Simulation summary

We ran r2SCAN on Ta2NbVIr4Ge4 [I-42m, No. 121] and found that its bulk modulus is 209 GPa.
When Na4SnGeBr2Cl6 [Pm] is calculated with r2SCAN+rVV10, the bulk modulus is 24 GPa.
We ran r2SCAN on LiGa2SnSb [P-4m2] and found that its bulk modulus is 48 GPa.
We ran r2SCAN+rVV10 on Cu2AuNbTe4 [P-42m] and found that its bulk modulus is 37 GPa.